Computed values

At the CCSD(T)//ωB97X-D3(BJ) level, gaseous MgEt(OH) (name: ethyl(hydroxo)magnesium) (remark: not checked against measurements) shows a vertical ionisation energy (VIE) of 9.03 eV, an adiabatic ionization energy (AIE) of 8.29 eV, an electron affinity E(optimized neutral) − E(optimized anion) of 0.18 eV and a vertical detachment energy (VDE) of the anion of 0.66 eV.
At the PBE0-D3(BJ)//ωB97X-D3(BJ) level, gaseous GeCl3(SMe) (name: trichloro(methanethiolato)germane) (remark: not checked against measurements) shows a vertical ionisation energy (VIE) of 9.69 eV, an adiabatic ionization energy (AIE) of 9.26 eV, an electron affinity (vertical) of 0.44 eV, an electron affinity E(optimized neutral) − E(optimized anion) of 1.65 eV and a vertical detachment energy (VDE) of the anion of 3.25 eV.
At the ωB97M-V//ωB97X-D3(BJ) level, gaseous Al(SiH3)2 (name: bis(silyl)aluminium) (remark: not checked against measurements) shows a vertical ionisation energy (VIE) of 7.07 eV, an adiabatic ionization energy (AIE) of 6.23 eV, an electron affinity (vertical) of 1.30 eV, an electron affinity E(optimized neutral) − E(optimized anion) of 1.92 eV and a vertical detachment energy (VDE) of the anion of 2.39 eV.
According to CCSD(T)//ωB97X-D3(BJ), gaseous FeCl2(CO) (name: carbonyldichloroiron) (remark: not checked against measurements) has a vertical ionisation energy (VIE) of 9.59 eV and an adiabatic ionization energy (AIE) of 9.38 eV.
At the B2GP-PLYP-D3(BJ)//ωB97X-D3(BJ) level, gaseous NiCl2(NH3) (name: amminedichloronickel) (remark: not checked against measurements; an electronic state is unsure) shows a vertical ionisation energy (VIE) of 10.46 eV.
According to B2GP-PLYP-D3(BJ)//ωB97X-D3(BJ), gaseous Rh(CO)3(NO) (name: tricarbonyl(nitrosyl)rhodium) (remark: not checked against measurements; the double hybrid and the other functionals disagree; spin-contaminated; an electronic state is unsure) has a vertical ionisation energy (VIE) of 10.26 eV.
According to ωB97M-V//ωB97X-D3(BJ), gaseous TiF4(NHMe2) (name: (dimethylamine)tetrafluorotitanium) (remark: not checked against measurements) has a vertical ionisation energy (VIE) of 11.13 eV, an adiabatic IE to a weakly bound cationic complex of fragments of 8.81 eV, an electron affinity (vertical) of 0.31 eV, an electron affinity E(optimized neutral) − E(optimized anion) of 1.25 eV and a vertical detachment energy (VDE) of the anion of 2.08 eV.
At the r²SCAN-D4//ωB97X-D3(BJ) level, gaseous In(NCO) (name: (isocyanato)indium) (remark: not checked against measurements) shows a vertical ionisation energy (VIE) of 9.37 eV, an adiabatic ionization energy (AIE) of 9.35 eV, an electron affinity (vertical) of 0.62 eV, an electron affinity E(optimized neutral) − E(optimized anion) of 0.71 eV and a vertical detachment energy (VDE) of the anion of 0.81 eV.